Computed values

Calculations on a metal with a share of the trapped electrons at interstitial H (charge -1; with two electrons trapped on metals) in a-InGaZnO (In:Ga:Zn = 2:2:1) with r2SCAN meta-GGA (remark: such values missed their lab check; a learned potential made the glass; some sites may ionize in a larger cell; some sites aren't minima in HSE06; some sites include a lasting rearrangement of the glass; most sites are probably less stable than at charge +1) yield an average magnitude of C_Q(⁶⁷Zn) over 6 such Zn sites of 23.5 MHz, a minimum absolute nuclear quadrupole coupling constant C_Q of zinc-67 among 6 sites where that atom is zinc of 6.7 MHz, a largest absolute ⁶⁷Zn quadrupole coupling constant C_Q among 6 sites occupied by Zn of 32.1 MHz, a 1σ spread in the magnitude of C_Q(⁶⁷Zn) across 6 Zn sites of 9.9 MHz, an absolute ⁷¹Ga C_Q (mean of 10 sites where that metal is Ga) of 22.6 MHz and a minimum absolute ⁷¹Ga quadrupolar coupling constant C_Q among 10 sites where that atom is Ga of 14.9 MHz.

Calculations on the band of the rock of SiH2 bonded to two Si (mixed with the rock of GeH2 bonded to two Si; one mode per cell) at the reacting site before the step H* + H* → H2(g) (with one atom from each of two neighbouring top atoms that aren't dimerised (SiH-H and GeH-H); each site atom also has an outer H) on H-covered Si(001)-2×1 (2.4 nm² cell) with DFT (PBEsol) (remark: not checked against measurements; less sure, as it couples to atoms that were held) yield an IR intensity per cell from the dynamic dipole normal to the surface of 0.0 km/mol.

Calculations on the gas-phase dissociation PHEt → PH + C2H5 with r2SCAN-D4//ωB97X-D3(BJ) (remark: not checked against measurements) yield an energy required to break the bond at T = 0 K of 2.58 eV.

Calculations on a Ga atom (with a share of the trapped electrons; neighbours O at 1.92, 1.93 and 1.96 Å; nearest metal Ga at 2.58 Å; 1.51 Å from the defect) at an O vacancy (charge 0; the missing O was bonded to 2 Ga and 1 Zn; nearest metals Ga at 1.5 Å, Ga at 1.6 Å, Zn at 2.1 Å, Zn at 3.4 Å and Ga at 3.5 Å) in a-InGaZnO (In:Ga:Zn = 1:2:1) with HSE06 ΔSCF on r2SCAN geometries (remark: not checked against measurements; a learned potential made the glass) yield a ΔE<sub>B</sub>(Ga 2p) with respect to the pristine-film Ga average of 0.00 eV.